At the HSE06 (partly with r²SCAN force constants) + T-matrix and Boltzmann transport level, Al at an interstitial site in 4H-SiC (4H polytype, +3 charge state, free-carrier scattering neglected, directionally averaged) (remark: the same calculation in r2SCAN missed its lab check on dopants that give free carriers; the defect's scattering is probably a little low) shows a defect concentration for a 10% reduction in lattice thermal conductivity at 300 K of 8.7e+18 cm^-3 and a defect concentration for a 50% reduction in lattice thermal conductivity at 300 K of 1.9e+20 cm^-3. According to HSE06 (partly with r²SCAN force constants) + T-matrix and Boltzmann transport, the O vacancy in rutile SnO₂ (space group No. 136) (charge state +2, free-carrier scattering neglected, directionally averaged) (remark: the same calculation in r2SCAN missed its lab check on dopants that give free carriers; the defect's scattering is probably a little low; a lower structure may have been missed; this charge state may not be the stable one) has a defect concentration for a 10% reduction in lattice thermal conductivity at 300 K of 2.5e+19 cm^-3 and a defect concentration for a 50% reduction in lattice thermal conductivity at 300 K of 3.4e+20 cm^-3.